r2SCAN ΔSCF run on 4H-SiC, Sc(Si)–Fᵢ center, 4H polytype, charge -2, on the Si site with 4 C at 1.88 to 1.89 Å, atom: Sc with 4 C at 2.13 to 2.18 Å and 1 F at 2.21 Å, part of the defect (remark: such values missed their lab check, which had only other elements) finished: core-level Sc 2p binding-energy shift (relative to Sc on Si's site at charge -1) = -0.37 eV, initial-state part of the Sc 2p shift (relative to Sc on Si's site at charge -1) = -0.30 eV, final-state (screening) part of the Sc 2p shift (relative to Sc on Si's site at charge -1) = -0.07 eV
r2SCAN ΔSCF run on wurtzite AlN (P6₃mc, no. 186), Sc(Al)–Ti(Al) center, charge +1, atom: Sc with 4 N at 2.03 to 2.08 Å, part of the defect (remark: such values missed their lab check, which had only other elements) finished: core-level Sc 2p binding-energy shift (relative to Sc on Al's site at charge 0) = 0.62 eV, initial-state part of the Sc 2p shift (relative to Sc on Al's site at charge 0) = 0.66 eV, final-state (screening) part of the Sc 2p shift (relative to Sc on Al's site at charge 0) = -0.04 eV